Task: estimate the HSE06 on r²SCAN geometries result for a Ga atom (bonded to 4 O; 2.42 Å from the defect) at interstitial H (charge +1; as a hydroxyl; nearest metals Ga at 2.4 Å, Ga at 2.5 Å, Zn at 2.9 Å, Zn at 3.1 Å and Ga at 3.2 Å) in low-density a-InGaZnO₄ model with ρ = 5.24 g·cm⁻³ (remark: such values missed their lab check; a learned potential made the glass).
Answer: C_Q (e²qQ/h) of ⁷¹Ga 20.9 MHz